Computed values

Lu$_{2}$NiGa (space group P4/mmm) | PBEsol+DMFT | largest lasting moment of a d shell in the paramagnet: 0.099 μB | largest instantaneous moment of a d shell: 1.036 μB | mass enhancement of the quasiparticles: 1.141
Mg$_{2}$TiAu$_{3}$ (space group P4/mmm) | PBEsol+DMFT | largest lasting moment of a d shell in the paramagnet: 0.648 μB | largest instantaneous moment of a d shell: 1.752 μB | mass enhancement of the quasiparticles: 1.517